Simulation summary

- amorphous Si3N4 with 4.3 NH2 and 4.3 NH per nm², reaction N-H* + Ti(NMe2)4 → N-Ti(NMe2)3* + HNMe2 (Ti(NMe2)4 = tetrakis(dimethylamido)titanium) at a full inhibitor layer of acetylacetone (enol) (bound by Hacac + NH2* → C5H7O2* + NH3; 3.4 per nm²), less one molecule per cell,, 1.16 nm² cell: r²SCAN+rVV10 (remark: not checked against measurements; its edge-sharing tetrahedra may be unusually reactive; one patch of a glass that a learned potential made; the slab has a lower form) adsorbed-product state energy with respect to the isolated reactants 1.50 eV, energy of the separated products relative to the separated reactants 0.55 eV
- gaseous SbMe3, name: trimethylantimony: ωB97M-V//ωB97X-D3(BJ) ΔE$_{relax}$ (cation, neutral geometry → cation geometry) -0.52 eV